DFT results

HISS predicts that Sc5As4S(100) surface in I4/m (t_film = 8.5 Å) has a computed band gap of 0.0 eV. SevenNet-l3i5 (machine-learned potential) gives Zr substituting for Ta in MoWTaP3 in R3 (1 in every 4 substituted) a substitution energy of -0.3 eV. LDA gives Hf substituting for Zr in Zr4RhCo in I422 (1 in 16) a density of states within about 0.4 eV of the Fermi level of 1.210 states/eV per atom. v2-sregTM predicts that Ni4Ag3In3 in P-3m1 has a density of states within about 0.4 eV of the Fermi level of 0.578 states/eV per atom. r²SCAN predicts that AuBa2N(11-20) surface in R3m (t_film = 7.9 Å) has an ionization potential of 2.5 eV. HSE predicts that In2CuAu6(001) surface in P42/mnm (t_film = 6.0 Å) (remark: doubtful) has a density of states within about 0.2 eV of the Fermi level of 0.303 states/eV per atom. HSE predicts that the (110) surface of Ti6C3N2 in C2/m (8.7 Å film) has a density of states within about 0.2 eV of the Fermi level of 0.365 states/eV per atom. r²SCAN gives MgZn5S5Te in P3m1 a computed widest gap near the Fermi level of 0.821 eV and a computed gap between filled and empty levels of 0.821 eV. LDA gives the (100) surface of ZrFeNiSi2 in I-4m2 (7.4 Å film) (remark: doubtful: it includes the strain energy of another functional's geometry) a surface energy of 2.8 J/m². GGA-PBEsol gives TaNa2CsSeS3 in Cm a longitudinal speed of sound in a polycrystal of 2.773 km/s, a transverse speed of sound in a polycrystal of 1.382 km/s and an elastic Debye temperature of 149.6 K. GGA-PBEsol gives Zn3BeS4 in P-43m a density of 3.873 g/cm³, a mean distance to the nearest neighbour of 2.199 Å, a lattice constant a of 5.229 Å and a mean distance from S to its 4 nearest neighbours of 2.267 Å. GGA-PBEsol predicts that the (100) surface of HfNi2Si2 in I4/mmm (7.4 Å film) has a work function of 4.8 eV. HSE gives In substituting for Sn (site 1 of 2) in Pb2Sn4S3Se3 in P2/m (1 in 8) a computed widest gap near the Fermi level of 0.701 eV and a computed gap between filled and empty levels of 0.000 eV. rMS-RPBEl gives Y substituting for In in L12 InPt3 in Pm-3m (1 in every 8 substituted) a density of states within about 0.4 eV of the Fermi level of 0.666 states/eV per atom. r²SCAN gives NiCuRuW in Pmmm a volume of 13 Å³ per atom. LDA gives Zn2CdS2Se(11-20) surface in R3m (t_film = 5.9 Å) a computed band gap of 2.0 eV.